Q: What does LAK with a full core hole on r²SCAN geometries give for an O atom (neighbours Ga at 1.81 Å (which has 4 O), Ga at 1.83 Å (4 O), Zn at 2.27 Å (5 O)) in a-Ga-Zn-O (cation ratio Ga:Zn = 5:1) (no defects, quench #7, broadening = 1 eV, energy calibrated to expt. ZnO peak) (remark: not checked against measurements; a learned potential made the glass)?
A: The X-ray absorption cross-section σ at O K-edge peak 1 of 2 is 1.03 Mb and the O K-edge XAS intensity at the top of peak 2 of 2 (as a cross section) is 0.98 Mb.

Task: estimate the r²SCAN with half a core hole result for an O atom (neighbours In at 2.07 Å (which has 5 O), In at 2.08 Å (5 O), In at 2.24 Å (6 O)) in a-In-Ga-O (cation ratio In:Ga = 2:1) (no defects, quench #5, broadening = 1 eV, energy calibrated to expt. ZnO peak) (remark: not checked against measurements; a learned potential made the glass).
Answer: X-ray absorption cross-section σ at O K-edge peak 1 of 4 0.88 Mb, O K-edge XAS intensity at the top of peak 2 of 4 (as a cross section) 1.16 Mb, O K-edge NEXAFS cross section at the 3rd of 4 maxima 0.62 Mb and σ$_{peak}$ (O K-edge, peak 4 of 4) 0.50 Mb

Q: What does r²SCAN with half a core hole give for an O atom (neighbours Ga at 1.82 Å (which has 4 O), Ga at 1.86 Å (4 O), Zn at 2.02 Å (4 O); 2.41 Å from the defect) at an O vacancy (charge +2; the missing O was bonded to 3 Ga and 1 Zn; nearest metals Ga at 2.1 Å, Zn at 2.3 Å, Ga at 2.4 Å, Ga at 2.4 Å and Ga at 3.1 Å) in low-density a-InGaZnO$_4$ model with ρ = 5.53 g·cm⁻³ (1 eV broadening, energies calibrated against the measured ZnO peak) (remark: not checked against measurements; a learned potential made the glass)?
A: The X-ray absorption cross section at the single peak of the oxygen K edge is 1.23 Mb.

Q: What does LAK with a full core hole on r²SCAN geometries give for an O atom (neighbours Zn at 1.97 Å (which has 4 O), Zn at 2.04 Å (4 O), In at 2.09 Å (5 O), In at 2.33 Å (6 O); 2.45 Å from the defect) at an O vacancy (charge 0; the missing O was bonded to 1 Ga and 3 Zn; nearest metals Ga at 1.4 Å, Zn at 1.7 Å, Zn at 1.8 Å, Zn at 2.5 Å and Zn at 3.5 Å) in amorphous In-Ga-Zn oxide (In:Ga:Zn = 1:3:6) (1 eV broadening, energy scale calibrated to ZnO's measured peak) (remark: not checked against measurements; a learned potential made the glass)?
A: The X-ray absorption cross-section σ at O K-edge peak 1 of 3 is 1.13 Mb, the O K-edge XAS intensity at the top of peak 2 of 3 (as a cross section) is 0.64 Mb and the O K-edge NEXAFS cross section at the 3rd of 3 maxima is 0.62 Mb.

Task: estimate the r²SCAN with a full core hole result for an O atom (neighbours Ga at 1.85 Å (which has 5 O), Ga at 1.94 Å (5 O), Ga at 1.97 Å (5 O)) in a-Ga-Zn-O (cation ratio Ga:Zn = 2:1) (no defects, quench #2, broadening = 1 eV, energy calibrated to expt. ZnO peak) (remark: not checked against measurements; a learned potential made the glass).
Answer: X-ray absorption cross-section σ at O K-edge peak 1 of 3 1.25 Mb, O K-edge XAS intensity at the top of peak 2 of 3 (as a cross section) 0.73 Mb and O K-edge NEXAFS cross section at the 3rd of 3 maxima 0.66 Mb

Q: What does LAK with a full core hole on r²SCAN geometries give for an O atom (of a hydroxyl; neighbours Zn at 2.07 Å (which has 4 O), In at 2.27 Å (6 O), In at 2.37 Å (6 O); H at 0.970 Å; 0.97 Å from the defect) at interstitial H (charge +1; as a hydroxyl; nearest metals Zn at 2.4 Å, In at 2.7 Å, In at 2.7 Å, In at 2.8 Å and Zn at 2.9 Å) in amorphous 2:1:2 indium-gallium-zinc oxide (1 eV broadening, energies calibrated against the measured ZnO peak) (remark: not checked against measurements; a learned potential made the glass)?
A: The X-ray absorption cross-section σ at O K-edge peak 1 of 2 is 1.37 Mb and the O K-edge XAS intensity at the top of peak 2 of 2 (as a cross section) is 0.78 Mb.

Q: What does r²SCAN with half a core hole give for an O atom (neighbours Zn at 1.92 Å (which has 4 O), Zn at 1.93 Å (4 O), In at 2.06 Å (5 O), Zn at 2.32 Å (4 O); 3.52 Å from the defect) at an O vacancy (charge +2; the missing O was bonded to 2 In and 1 Zn; nearest metals In at 2.4 Å, In at 2.4 Å, Zn at 2.7 Å, Zn at 3.0 Å and Zn at 3.4 Å) in amorphous In-Zn oxide (In:Zn = 1:3) (1 eV broadening, energy scale calibrated to ZnO's measured peak) (remark: not checked against measurements; a learned potential made the glass)?
A: The X-ray absorption cross-section σ at O K-edge peak 1 of 3 is 0.98 Mb, the O K-edge XAS intensity at the top of peak 2 of 3 (as a cross section) is 1.05 Mb and the O K-edge NEXAFS cross section at the 3rd of 3 maxima is 0.74 Mb.

Q: What does r²SCAN with half a core hole give for an O atom (of a hydroxyl; neighbours Zn at 1.95 Å (which has 4 O), Zn at 1.95 Å (4 O), Zn at 2.35 Å (4 O); H at 0.970 Å; 0.97 Å from the defect) at interstitial H (charge +1; as a hydroxyl; nearest metals Zn at 2.3 Å, Zn at 2.4 Å, Zn at 2.5 Å, Zn at 2.8 Å and Zn at 3.2 Å) in a-Ga-Zn-O (cation ratio Ga:Zn = 1:1) (1 eV broadening, energies calibrated against the measured ZnO peak) (remark: not checked against measurements; a learned potential made the glass)?
A: The X-ray absorption cross-section σ at O K-edge peak 1 of 3 is 1.42 Mb, the O K-edge XAS intensity at the top of peak 2 of 3 (as a cross section) is 0.44 Mb and the O K-edge NEXAFS cross section at the 3rd of 3 maxima is 0.57 Mb.

Task: estimate the r²SCAN with half a core hole result for an O atom (neighbours Ga at 1.84 Å (which has 4 O), Ga at 2.06 Å (5 O), In at 2.08 Å (4 O)) in amorphous 2:3:1 indium-gallium-zinc oxide (no defects, quench #7, broadening = 1 eV, energy calibrated to expt. ZnO peak) (remark: not checked against measurements; a learned potential made the glass).
Answer: X-ray absorption cross-section σ at O K-edge peak 1 of 4 0.98 Mb, O K-edge XAS intensity at the top of peak 2 of 4 (as a cross section) 1.00 Mb, O K-edge NEXAFS cross section at the 3rd of 4 maxima 0.42 Mb and σ$_{peak}$ (O K-edge, peak 4 of 4) 0.56 Mb

Task: estimate the LAK with a full core hole on r²SCAN geometries result for an O atom (neighbours Ga at 1.85 Å (which has 4 O), Zn at 1.91 Å (4 O), Zn at 1.93 Å (4 O)) in a-Ga-Zn-O (cation ratio Ga:Zn = 1:5) (no defects, quench #2, broadening = 1 eV, energy calibrated to expt. ZnO peak) (remark: not checked against measurements; a learned potential made the glass).
Answer: X-ray absorption cross-section σ at O K-edge peak 1 of 4 1.05 Mb, O K-edge XAS intensity at the top of peak 2 of 4 (as a cross section) 0.85 Mb, O K-edge NEXAFS cross section at the 3rd of 4 maxima 0.98 Mb and σ$_{peak}$ (O K-edge, peak 4 of 4) 0.51 Mb

Task: estimate the LAK with a full core hole on r²SCAN geometries result for an O atom (of a hydroxyl; neighbours In at 2.15 Å (which has 5 O), In at 2.23 Å (5 O), In at 2.44 Å (6 O); H at 0.983 Å; 0.98 Å from the defect) at interstitial H (charge +1; as a hydroxyl; nearest metals In at 2.6 Å, In at 2.8 Å, In at 2.9 Å, In at 2.9 Å and In at 3.1 Å) in amorphous In-Zn oxide (In:Zn = 5:1) (1 eV broadening, energy scale calibrated to ZnO's measured peak) (remark: not checked against measurements; a learned potential made the glass).
Answer: X-ray absorption cross-section σ at O K-edge peak 1 of 3 1.08 Mb, O K-edge XAS intensity at the top of peak 2 of 3 (as a cross section) 1.35 Mb and O K-edge NEXAFS cross section at the 3rd of 3 maxima 0.42 Mb

Q: What does r²SCAN with a full core hole give for an O atom (neighbours Zn at 1.96 Å (which has 4 O), In at 1.99 Å (4 O), In at 2.07 Å (5 O)) in amorphous 3:2:1 indium-gallium-zinc oxide (no defects, quench #2, broadening = 1 eV, energy calibrated to expt. ZnO peak) (remark: not checked against measurements; a learned potential made the glass)?
A: The X-ray absorption cross-section σ at O K-edge peak 1 of 3 is 0.66 Mb, the O K-edge XAS intensity at the top of peak 2 of 3 (as a cross section) is 0.99 Mb and the O K-edge NEXAFS cross section at the 3rd of 3 maxima is 0.35 Mb.

Q: What does LAK with a full core hole on r²SCAN geometries give for the mean spectrum of 8 random O atoms in a-In-Zn-O (cation ratio In:Zn = 1:5) (no defects, quench #4, broadening = 1 eV, energy calibrated to expt. ZnO peak) (remark: not checked against measurements; a learned potential made the glass)?
A: The X-ray absorption cross-section σ at O K-edge peak 1 of 2 is 0.89 Mb and the O K-edge XAS intensity at the top of peak 2 of 2 (as a cross section) is 0.72 Mb.

Q: What does r²SCAN with half a core hole give for an O atom (neighbours Ga at 1.93 Å (which has 4 O), In at 2.13 Å (5 O), In at 2.27 Å (6 O), In at 2.29 Å (6 O)) in amorphous In-Ga oxide (In:Ga = 3:1) (defect-free, quenched sample 5, 1 eV broadening, energy scale calibrated to ZnO's measured peak) (remark: not checked against measurements; a learned potential made the glass)?
A: The X-ray absorption cross-section σ at O K-edge peak 1 of 2 is 1.22 Mb and the O K-edge XAS intensity at the top of peak 2 of 2 (as a cross section) is 1.20 Mb.

Q: What does LAK with a full core hole on r²SCAN geometries give for an O atom (neighbours Ga at 1.84 Å (which has 4 O), Ga at 1.87 Å (5 O), Ga at 1.89 Å (6 O)) in a-In-Ga-O (cation ratio In:Ga = 1:2) (no defects, quench #6, broadening = 1 eV, energy calibrated to expt. ZnO peak) (remark: not checked against measurements; a learned potential made the glass)?
A: The X-ray absorption cross-section σ at O K-edge peak 1 of 2 is 1.40 Mb and the O K-edge XAS intensity at the top of peak 2 of 2 (as a cross section) is 0.98 Mb.

Q: What does r²SCAN with a full core hole give for an O atom (neighbours Ga at 1.91 Å (which has 4 O), Zn at 2.00 Å (4 O), Zn at 2.11 Å (4 O), In at 2.17 Å (4 O)) in amorphous 2:1:3 indium-gallium-zinc oxide (no defects, quench #3, broadening = 1 eV, energy calibrated to expt. ZnO peak) (remark: not checked against measurements; a learned potential made the glass)?
A: The X-ray absorption cross-section σ at O K-edge peak 1 of 4 is 1.06 Mb, the O K-edge XAS intensity at the top of peak 2 of 4 (as a cross section) is 1.09 Mb, the O K-edge NEXAFS cross section at the 3rd of 4 maxima is 0.66 Mb and the σ$_{peak}$ (O K-edge, peak 4 of 4) is 0.40 Mb.